We ran MACE-MPA-0 (machine-learned potential) on MgZnCdHgSe4 (Pm, No. 6) and found that its ΔEf is -0.70 eV atom⁻¹.
We ran GGA-PBEsol on a phosphorus-on-oxygen substitution (next to 1 Ge, 1 Si and 1 Ti) in SnGeTiSiO8 (Imm2, No. 44) (substituted fraction x = 1/24) and found that its ΔE_sub is 6.17 eV.
When diamond-cubic germanium is calculated with HSE, the calculated band gap is 0.26 eV.
When the (11-20) surface of HgZn2Te3 (P3m1) (6.6 Å film) is calculated with HSE06@PBE, the electron affinity χ is 3.44 eV.
We ran WC on Fe3Ni (010) (Cmmm, No. 65) (7.8 Å thick layer) and found that its D(E) averaged from about 0.2 eV below to about 0.2 eV above EF is 1.005 states/eV per atom, its electron spin polarization in an energy window around EF is -32.24 % and its largest atomic spin magnetic moment is 2.752 μ_B.
Measurements on Ta (bcc, Im-3m) find a mean surface energy of 2.9 J/m² (value for 0 K). When bcc tantalum (111) (8.5 Å thick layer) is calculated with GGA-PBEsol, the surface energy per unit area is 2.98 J m⁻².
When a neutral Mg-on-Ge antisite (site 2 of 2) in MgZnGe2O6 (R3) (40-atom cell) is calculated with GGA-PBE, the total spin magnetic moment of the cell is 1.999 μ_B and the largest atomic spin magnetic moment is 0.167 μ_B.
When a neutral Se-on-Ga antisite (site 2 of 2) in defect chalcopyrite HgGa2Se4 (I-4) (35-atom cell) is calculated with HSE06@PBE (remark: doubtful: the result may have an error that comes from the set-up or the analysis), the largest atomic spin magnetic moment is 0.184 μ_B.
We ran r²SCAN on an arsenic-on-tellurium substitution (site 3 of 4) in WMoTe4 (P-3m1, No. 164) (substituted fraction x = 1/24) and found that its calculated largest energy gap near the Fermi level is 0.453 eV and its calculated HOMO-LUMO gap is 0.000 eV.
When Cd4TeSe3 (P-43m, No. 215) is calculated with GGA-PBE, the density is 5.401 g/cm^3, the average nearest-neighbor distance is 2.715 angstrom, the cell length a is 6.302 angstrom, the average distance d_avg from Te to the 4 nearest atoms is 2.820 angstrom and the average distance d_avg from Se to the 4 nearest atoms is 2.700 angstrom.
When a (010) slab of Au2O3 (gold(III) oxide) (Fdd2, No. 43) (9.6 Å thick layer) is calculated with GGA-PBE, the electron affinity χ is 6.34 eV.
We ran MACE-MPA-0+D3(BJ) (machine-learned potential) on Hf3N2O3 (Cmcm, No. 63) and found that its ΔEf is -2.93 eV atom⁻¹.